Simulation summary

[transition-state theory on rev-vdW-DF2//r²SCAN+rVV10] amorphous SiO₂ surface with an OH density of 4.1 nm⁻², reaction O-H* + Si(nPr)Cl3 → O-Si(nPr)Cl2* + HCl (Si(nPr)Cl3 = trichloro(propyl)silane), 1.45 nm² slab cell, gas phase at 10 Pa (remark: this method missed its lab check on sticking probabilities; one patch of a glass that a learned potential made; the slab has a lower form): log10 of the site-normalised net rate (s⁻¹) at 150 °C, parallel reactions not considered = -9.3, log10 of the site-normalised net rate (s⁻¹) at 250 °C, parallel reactions not considered = -8.0, log10 of the site-normalised net rate (s⁻¹) at 350 °C, parallel reactions not considered = -7.0, log10 of the site-normalised net rate (s⁻¹) at 450 °C, parallel reactions not considered = -6.3